DFT results

* Cs2Ag2ZrTe4 (cesium silver zirconium telluride) in C222, #21, element: H: the filling of voids (r²SCAN+rVV10) incorporated H content x (atoms/f.u.) 4